* Co-Ag compound CoAg (P6̄m2, No. 187), (112̄0)-oriented surface, 9.2 Å thick film: SevenNet-l3i5 (machine-learned potential) surface energy 0.96 J/m2
* LaOs₂Si₂ (lanthanum osmium silicide) (I4/mmm, No. 139), (1 0 0)-oriented surface, 8.4 Å thick film: MACE-MPA-0 (machine-learned potential) surface energy 1.86 J/m2
* Ta₂O₅ (tantalum oxide) (Cmmm, No. 65), (1 1 0)-oriented surface, 11.1 Å thick film: SevenNet-0+D3(BJ) (machine-learned potential) surface energy 0.80 J/m2
* ZrTi5N6 (C2/m), (010) surface, 9.2 Å film: DFT-LDA (remark: doubtful: it includes the strain energy of another functional's geometry) surface energy 3.17 J/m2
* wurtzite MgO (P63mc), (10-10) surface, 5.7 Å film: DFT (PBE) (remark: doubtful: it includes the strain energy of another functional's geometry) surface energy 1.39 J/m2 [expt.: MgO (Fm-3m): surface energy 1.2 J/m² (298 K)]
* elpasolite InNaCs₂Cl₆(1 1 0) surface, 11.1 Å thick film: PET-OMat-S (machine-learned potential) surface energy 0.16 J/m2
* ThCu₂Si₂ (thorium copper silicide) (I4/mmm, No. 139), (1 0 0)-oriented surface, 4.1 Å thick film: r2SCAN meta-GGA surface energy 1.71 J/m2
* FeNi (P-6m2), (11-20) surface, 7.6 Å film: DFT (PBE) surface energy 2.19 J/m2
* chalcopyrite MgSiN2 (I-42d), (110) surface, 6.5 Å film: PET-MAD-S 1.6 (machine-learned potential) surface energy 2.19 J/m2
* AuSbTe₂(112̄0) surface (R3m, No. 160), 4.1 Å thick film: PBE+D3(BJ) (remark: doubtful: it includes the strain energy of another functional's geometry) surface energy 0.57 J/m2
* TaP (tantalum phosphide) (P6̄m2, No. 187), (112̄0)-oriented surface, 6.6 Å thick film: MACE-MPA-0 (machine-learned potential) surface energy 2.07 J/m2
* rock-salt TiN(1 1 0) surface (Fm3̄m, No. 225), 10.5 Å thick film: DFT (PBE) surface energy 2.67 J/m2
* SnSSe(1 1 0) surface (Imma, No. 74), 5.3 Å thick film: DFT (PBEsol) surface energy 0.33 J/m2
* Fe2PtCo (Pmmm), (110) surface, 8.5 Å film: DFT (PBE) (remark: doubtful: it includes the strain energy of another functional's geometry) surface energy 1.96 J/m2
* Cu3Au-type MnNi₃(1 1 1) surface, 8.1 Å thick film: MACE-MPA-0 (machine-learned potential) surface energy 2.19 J/m2
* cubic GaP(1 1 0) surface, 5.8 Å thick film: DFT (PBE) (remark: doubtful: it includes the strain energy of another functional's geometry) surface energy 0.82 J/m2 [expt.: surface energy 1.9 J/m² (zinc-blende, (110) face)]
* CdSnP₂ (cadmium tin phosphide) (R3m, No. 160), (112̄0)-oriented surface, 4.2 Å thick film: PBEsol+D3(BJ) (remark: doubtful: it includes the strain energy of another functional's geometry) surface energy 0.66 J/m2
* hcp Pb(0001) surface, 11.7 Å thick film: PET-MAD-S 1.6 (machine-learned potential) surface energy 0.29 J/m2 [expt.: Pb (fcc, Fm-3m): mean surface energy 0.61 J/m² (value for 0 K)]
* HfNiGe₂ (hafnium nickel germanide) (Pmn2₁, No. 31), (1 0 0)-oriented surface, 5.8 Å thick film: PET-OMat-S (machine-learned potential) surface energy 1.18 J/m2
* NbTa₅C₃N₃(0 1 0) surface (Amm2, No. 38), 4.5 Å thick film: PET-OMAD-S (machine-learned potential) surface energy 3.36 J/m2
* Au-In-Sn compound Au₂In₃Sn (R3m, No. 160), (112̄0)-oriented surface, 4.6 Å thick film: DFT (PBEsol) surface energy 0.68 J/m2
* ScTaGe₄ (scandium tantalum germanide) (F222, No. 22), (1 1 0)-oriented surface, 6.6 Å thick film: DFT (PBEsol) surface energy 1.55 J/m2
* Mn-Ir compound Mn₃Ir (P6₃/mmc, No. 194), (0001)-oriented surface, 6.0 Å thick film: DFT (PBE) (remark: doubtful: it includes the strain energy of another functional's geometry) surface energy 2.78 J/m2
* NiSeS(0 0 1) surface (P2₁/c, No. 14), 5.7 Å thick film: DFT (PBE) surface energy 0.25 J/m2
* ordered Cd₀.₅Zn₀.₅Se(112̄0) surface (R3m, No. 160), 8.1 Å thick film: PET-OMAD-S+D3(BJ) (machine-learned potential) surface energy 0.56 J/m2
* Sn₂Ge₄Se₃Te₃(0 1 0) surface (Cm, No. 8), 12.5 Å thick film: DFT (PBEsol) surface energy 0.30 J/m2
* ordered CdS₀.₆Te₀.₄(1 0 0) surface (I4̄m2, No. 119), 6.6 Å thick film: DFT (PBE) surface energy 0.29 J/m2
* Ge₃Si₆C(0 1 0) surface (Cm, No. 8), 5.6 Å thick film: PET-OMat-S (machine-learned potential) surface energy 1.18 J/m2
* ordered Mg₀.₅Zn₀.₅O(1 1 0) surface (P4/mmm, No. 123), 4.3 Å thick film: DFT-LDA surface energy 1.04 J/m2
* Cd2ZnTe3 (I-4m2), (100) surface, 9.0 Å film: LDA+U (remark: doubtful: it includes the strain energy of another functional's geometry) surface energy 0.37 J/m2
* Pd-Au compound PdAu (P2/m, No. 10), (0 0 1)-oriented surface, 18.4 Å thick film: DFT (PBE) (remark: doubtful: it includes the strain energy of another functional's geometry) surface energy 0.95 J/m2
* B2 ZnCu(1 1 0) surface, 6.2 Å thick film: DFT (PBE) (remark: doubtful: it includes the strain energy of another functional's geometry) surface energy 1.06 J/m2